Simulation summary

1. Sr2Cr(CO3)F5 in P21/c: HSE06 calculated energy gap 5.8 eV
2. KRhGeO₄ in Imma, #74: HSE06 calculated energy gap 3.1 eV
3. NiPtCuSn in F4̄3m, #216: r²SCAN calculated energy gap 0.0 eV
4. Y₈As₄P₃S in R3̄m, #166: r²SCAN calculated energy gap 0.0 eV
5. Ra₂UHfO₆ in Fm3̄m, #225: HSE06 calculated energy gap 2.7 eV
6. CsGdMnO3 in Cmcm: HSE06 calculated energy gap 3.0 eV
7. Na₃Ce₂MnS₆ in C2/m, #12: r²SCAN calculated energy gap 0.0 eV
8. Ni3Pt in Pmmm: HSE06 calculated energy gap 0.0 eV
9. Zr₂ZnGe₂ in C2/m, #12: r²SCAN calculated energy gap 0.0 eV
10. Na₂AlCrO₄ in P2/m, #10: HSE06 calculated energy gap 5.2 eV
11. La₂Au₃Ga₂ in Cmcm, #63: r²SCAN calculated energy gap 0.0 eV
12. TlAg2InCl6 in R3: r2SCAN+rVV10 calculated energy gap 2.5 eV
13. Li2AgPuBr8 in P-1: HSE06 calculated energy gap 0.9 eV
14. CeZnSbO in P4/nmm, #129: r²SCAN calculated energy gap 0.0 eV
15. Li₂SrSnSe₄ in I4̄2m, #121: HSE06 calculated energy gap 2.6 eV
16. LaY₃O₆ in Ia3̄, #206: HSE06 calculated energy gap 5.5 eV